DFT results

With HSE06 with spin–orbit coupling, we obtain for electrons in orthorhombic ZnMgTe2 (space group Pmn21) a maximum power factor divided by relaxation time at room temperature of 10 ×10¹⁰ W/(m K² s), a maximum power factor divided by relaxation time at 600 K of 33 ×10¹⁰ W/(m K² s) and a maximum power factor divided by relaxation time at 900 K of 59 ×10¹⁰ W/(m K² s).